First-principles data

Compound & Functional & Lattice parameter a [Å] & experiment \\
\hline
A15 Zr$_{3}$Au & optB86b-vdW & 5.478 & a = 5.482 Å (A15) \\